Computed values

HfTe5, S substituting for Te (next to 2 Hf and 1 Te) in a sheet, 5% S | DFT-PBE | z_max − z_min of the atomic positions: 5.338 Å | average bond length at the dopant site (3 nearest neighbors): 2.571 Å | per-atom area change ΔA/A_0: -0.617 %